hydroxylated monoclinic ZrO2(-111), with 4.5 bridging OH per nm², reaction O-H* + AlCl3 → O-AlCl2* + HCl (first ligand exchange), 1.33 nm² cell by HSE06-D3(BJ)//r2SCAN+rVV10 (remark: not checked against measurements) → E_rxn (non-interacting reactants to non-interacting products) -2.44 eV
the aqueous cleavage of the In-Sb bond of In(OH)2(H2O)-SbH2 (a cluster model of InSb) by water, 3 further explicit waters, in pure water, hydrolysis by r2SCAN-D4/SMD//B3LYP-D4 (remark: this method missed its lab check; B3LYP-D4 and ωB97M-V disagree, so the saddle may be misplaced; the metal has fewer neighbors than in many solids, so may react far more easily than its film; the metal may hold too few waters; ωB97M-V's barriers on metals are below measured ones) → log10 of the per-bond transition state theory rate in s⁻¹ at 25 °C in pure H2O -7.4
CuAu-I ordered InGaAs₂ [P-4m2, #115], complex of a vacancy on the arsenic sublattice and substitutional tellurium on the arsenic site, In and Ga in alternate (001) planes (the real alloy is mostly random), charge 0, atom: In with 1 Ga at 2.71 Å, 2 As at 2.80 to 2.82 Å, 1 In at 2.94 Å and 1 Te at 3.43 Å, part of the defect by PBEsol ΔSCF on r2SCAN geometries (remark: such values missed their lab check, which had only other elements; one k-point can split like atoms by about 0.3 eV) → In 3d core-level binding energy shift from the defect-free crystal -0.18 eV
SiI₃CH₂CHCH₂* on Co/Si-terminated CoSi₂(110) by rev-vdW-DF2 (remark: this method missed its lab check on binding energies) → free energy of adsorption with harmonic vibrational contributions at 200 °C and 10 Pa -0.10 eV, free energy of adsorption with harmonic vibrational contributions at 300 °C and 10 Pa 0.24 eV, free energy of adsorption with harmonic vibrational contributions at 400 °C and 10 Pa 0.57 eV
Ni₂Al₃ [P-3m1, #164], Pᵢ diffusion, in its stable configuration P displaces Al and occupies its site, in the direction of fastest diffusion, which lies in the (001) plane by r2SCAN+rVV10 + harmonic transition-state theory on rescaled r2SCAN geometries and vibrations (remark: not checked against measurements; one saddle of the network is mostly a move of host atoms, with an assumed prefactor; most of the impurity would be trapped at vacancies, so a measured diffusivity would be lower) → log10 of the diffusion coefficient in m²/s at 100 °C -20.1, log10 of the diffusion coefficient in m²/s at 400 °C -14.0, log10 of the diffusion coefficient in m²/s at 800 °C -11.2, Arrhenius activation energy Ea of diffusion at 400 °C 1.00 eV, common logarithm of the diffusion frequency factor D₀ in m²/s at 400 °C -6.5
non-crystalline In–Ga–Zn oxide with [In]:[Ga]:[Zn] = 10:1:1, O atom (bonded to 4 In; 3.60 Å from the defect) at an O vacancy (charge 0; the missing O was bonded to 4 In; nearest metals In at 1.5 Å, In at 1.9 Å, In at 2.4 Å, In at 2.6 Å and In at 3.7 Å) by r2SCAN (remark: not checked against measurements; a learned potential made the glass; includes a lasting rearrangement of the glass; with the core hole its sign may differ) → O 1s binding energy shift in the initial-state approximation, relative to the O mean in the pristine film 0.19 eV, O 1s binding energy shift in the initial-state approximation, relative to the same atom without the defect 0.08 eV
SiCl₂I on the Sc/Si-terminated ScSi(010) surface (c < a < b setting) by r2SCAN+rVV10//rev-vdW-DF2 (remark: the same calculation in rev-vdW-DF2 missed its lab check) → formation energy referenced to gas-phase HCl, SiH₄, HI and H₂ -4.98 eV
diamond cubic Si, complex of zinc on a lattice site and arsenic on a lattice site, total magnetic moment 1 μB for q = 0 and 0 μB for q = -1 by HSE06 (remark: such values missed their lab check) → PL FWHM (0 K, electron capture, initial charge 0) 0.15 eV
ferroelectric Pca2_1 HfO₂(111) film sandwiched between Ru(0001) electrodes under short-circuit conditions, 6 cation planes thick, hcp Ru strained to fit the film, abrupt single-domain model, polarization counted from cubic fluorite, with 1/2 N added for each outermost cation at its top interface, polarized away from the top interface, at the interface that the polarization points away from by r2SCAN+rVV10 (remark: not checked against measurements) → N_contacts/A for Hf(film)–Ru(electrode) 26.7 per nm², closest Hf(film)···Ru(electrode) contact 3.06 Å, average length of interfacial contacts between Hf atoms of the film and Ru atoms of the electrode 3.52 Å
ML SiTe (structure type: SnS), undisplaced configuration, polar-phase lattice constants by r2SCAN (remark: not checked against measurements; the gap closes away from the polar form, so it's sensitive to the k-mesh; the gap closes, so it's sensitive to the k-mesh) → E − E_polar 191.51 meV per 4-atom cell
(110) face of bare tantalum, ordered monolayer of the phosphonic acid C12H24F3O3P (R-PO(OH)2 → RPO3H* + ½ H2, R = 12,12,12-trifluorododecyl), surface density 3.72 molecules per nm², 2 in each cell by rev-vdW-DF2 → number of gauche defects in the chains 0 per cell, average number of molecule–surface bonds 3 per molecule, mean bond length between adsorbate O and surface Ta 2.24 Å
gaseous W(CO)5(NMe3), name: pentacarbonyl(trimethylamine)tungsten by G0W0@ωB97X-D3(BJ)//ωB97X-D3(BJ) (remark: not checked against measurements) → binding energy of occupied level 25 counted down from the HOMO, degenerate levels counted once 34.1 eV